First-principles data

When ordered Ga0.5Al0.5As0.75Sb0.25 (space group C2) is calculated with GFN1-xTB (tight binding), the lowest zone-center optical phonon frequency (negative if imaginary) is 41.80 1/cm.